harmonic transition-state theory on rev-vdW-DF2 predicts that the reaction Al(CH3)3* → Al(CH3)2* + CH3* on Al/Ni-terminated NiAl(110) precovered with 8.5 CO per nm² (surface cell area 0.94 nm²) (remark: this method missed its lab check on clean surfaces' barriers; it may split as it lands; the barrier may be far too high, as the top wasn't joined to the reactant; no saddle, as the path falls straight to the products) has a log10(kf/s⁻¹) at 200 °C of 6.7, a log10(kf/s⁻¹) at 300 °C of 7.3 and a log10(kf/s⁻¹) at 400 °C of 7.7.

harmonic transition-state theory on optB88-vdW//rev-vdW-DF2 gives the dissociation of adsorbed MoOBr2 into adsorbed MoOBr and Br on Mo(110) (remark: the same calculation in rev-vdW-DF2 missed its lab check on barriers) a log10(kf/s⁻¹) at 200 °C of 11.1, a log10(kf/s⁻¹) at 300 °C of 11.2, a log10(kf/s⁻¹) at 400 °C of 11.4 and a log10(k_rev/s⁻¹) at 300 °C, per site at unit coverages of 5.0.

harmonic transition-state theory on optB88-vdW//rev-vdW-DF2 predicts that the reaction CH3CNCH3* + O* → CH3NCCH2* + OH* on Ru(10-11) (remark: the same calculation in rev-vdW-DF2 missed its lab check on barriers) has a base-10 logarithm of the per-site forward rate constant in s⁻¹ at 200 °C and unit coverages of 0.9, a base-10 logarithm of the per-site forward rate constant in s⁻¹ at 300 °C and unit coverages of 3.0, a base-10 logarithm of the per-site forward rate constant in s⁻¹ at 400 °C and unit coverages of 4.4 and a log10(k_rev/s⁻¹) at 300 °C, per site at unit coverages of 5.9.

harmonic transition-state theory on rev-vdW-DF2 predicts that the reaction MoNCl* → MoCl* + N* on Mo/N-terminated β-Mo2N(001) (remark: this method missed its lab check on barriers; the surface itself rearranges) has a log10(kf/s⁻¹) at 200 °C of 3.2, a log10(kf/s⁻¹) at 300 °C of 4.9, a log10(kf/s⁻¹) at 400 °C of 6.1 and a log10(k_rev/s⁻¹) at 300 °C, per site at unit coverages of 7.6.